First-principles data

formula	symmetry	system	method	remark	result
4-atom Cu cluster on β-Si3N4(10-10) with 4.5 NH2 and 4.5 NH per nm²	-	without surface reaction	GGA-PBEsol	the same calculation in r2SCAN+rVV10 missed its lab check; may include a change of the surface itself; an atom lies within the surface	energy of the heaped or upright form less the flat-lying form 0.02 eV
AlN	-	silicon interstitial, defect charge +2, concentration 1e20 cm⁻³, carrier-phonon scattering not included	HSE06 (partly with r²SCAN force constants) + T-matrix and Boltzmann transport	the same calculation in r2SCAN missed its lab check on dopants that give free carriers; the defect's scattering is probably a little low; rough, as a distortion around the defect is nearly unstable	300 K lattice thermal conductivity k_⊥c 120 W/m-K; c-axis lattice thermal conductivity κ_L at 300 K 99.8 W/m-K
CHNH on Al/Co-terminated CoAl(110)	-	-	RPBE//rev-vdW-DF2	the same calculation in rev-vdW-DF2 missed its lab check	E_form (ref. CH4(g), NH3(g), H2(g)) 1.46 eV
monoclinic HfO2	P2_1/c, no. 14	threefold-coordinated O site	r²SCAN	-	minimum principal value of the onsite force-constant tensor Φ_ii of the oxygen atom 5.1 eV/Å²; middle eigenvalue of the on-site force-constant matrix of O 15.2 eV/Å²; on-site force constant of O along the stiffest direction 26.8 eV/Å²
In–N bond cleavage in In(OH)2(H2O)-NH2 (a cluster model of InN) by H3PO4 in aqueous solution	-	3 extra explicit H2O, [etchant] = 1 M, incoming ligand coordinates to the metal first	ωB97M-V/C-PCM//B3LYP-D4	this method missed its lab check; the change with temperature is unreliable; the metal has fewer neighbors than in many solids, so may react far more easily than its film; the metal may hold too few waters; ωB97M-V's barriers on metals are below measured ones	log₁₀(k_TST/s⁻¹) per bond (80 °C, [etchant] = 1 M) 2.9; log₁₀(k_TST/s⁻¹) per bond (160 °C, [etchant] = 1 M) 4.7
single Bi atom on freestanding 1T-PtS2 monolayer with two S vacancies at nearest sites on opposite faces	-	adatom at its binding site	r²SCAN+rVV10	this method missed its lab check	atom–sheet distance, measured from the sheet's mid-plane 1.86 angstrom
GaN	-	iron replacing gallium, charge 0, spin 5/2, about C3v symmetry, nucleus: Ga with 4 N at 1.95 to 1.96 Å, 5.19 Å from the atom with the most spin	HSE	the isotropic part lacks core polarization	isotropic hf interaction constant a of ⁶⁹Ga -0.70 MHz; ⁶⁹Ga anisotropic hyperfine parameter b (A∥ = a + 2b) 0.13 MHz
clean (0001) facet of Ru	-	reaction Ru(dmbd)(CO)3 → C9H9O3Ru* + H* (by C-H scission; Ru(dmbd)(CO)3 = tricarbonyl(2,3-dimethylbutadiene)ruthenium) at a full inhibitor layer of butanal (bound by butanal → C4H7O* + ½ H2; 3.8 per nm²), cell footprint 1.57 nm²	optB88-vdW//r²SCAN+rVV10	not checked against measurements; an unconfirmed saddle; the inhibitors move aside, over an unknown barrier	energy of the transition state with respect to the separated reactants 0.84 eV; activation barrier from the adsorbed state 1.59 eV; shift of the transition-state energy by the inhibitor, inhibited less uninhibited surface, each at its best site 3.71 eV